Within DFT (r2SCAN), HfTiCo₂Ir₂Zn₂ [#115] is found to have a quadrupole coupling size (Ti) of 1.84 MHz, a highest NQR line (Ti) of 0.360 MHz, a field gradient Vzz (Co) of 0.61 ×10²¹ V/m², a field gradient's asymmetry (Co) of 0.55, a quadrupole coupling size (Co) of 6.15 MHz and a highest NQR line (Co) of 1.28 MHz. CaCu4Sb2 [R-3m] was studied in DFT (r2SCAN), where its quadrupole coupling size (Sb) equals 23.9 MHz and its highest NQR line (Sb) equals 7.16 MHz. the barium magnesium uranium sulfide Ba₂MgUS₆ [#14] was studied in r²SCAN+rVV10, where its quadrupole coupling size (Mg) equals 0.452 MHz, its highest NQR line (Mg) equals 0.129 MHz, its field gradient Vzz (U) equals -1.93 ×10²¹ V/m² and its field gradient's asymmetry (U) equals 0.49. Within r²SCAN+U+rVV10, the cesium manganese bromide Cs₄MnBr₆ [#167] is found to have a quadrupole coupling size (Br) of 88.3 MHz and a highest NQR line (Br) of 44.4 MHz. Within DFT (r2SCAN), MgGeWO₆ [#163] is found to have a quadrupole coupling size (Ge) of 0.614 MHz, a highest NQR line (Ge) of 0.102 MHz, a field gradient Vzz (W) of 16.2 ×10²¹ V/m², a field gradient's asymmetry (W) of 0.00, a field gradient Vzz (O) of 4.39 ×10²¹ V/m² and a field gradient's asymmetry (O) of 0.83. Ba₂Ru₂P₂N [#12] was studied in DFT (r2SCAN), where its quadrupole coupling size (N) equals 0.828 MHz and its highest NQR line (N) equals 0.730 MHz. Nb₂CrMn₃ intermetallic [#166] was studied in DFT (r2SCAN), where its quadrupole coupling size (Cr) equals 6.08 MHz, its highest NQR line (Cr) equals 3.04 MHz, its field gradient Vzz (Mn) equals -2.70 ×10²¹ V/m², its field gradient's asymmetry (Mn) equals 0.18, its quadrupole coupling size (Mn) equals 21.6 MHz and its highest NQR line (Mn) equals 6.43 MHz. the cesium potassium zinc hydride CsK₃Zn₂H₈ [#164] was studied in DFT (r2SCAN), where its quadrupole coupling size (Zn) equals 0.487 MHz and its highest NQR line (Zn) equals 0.146 MHz.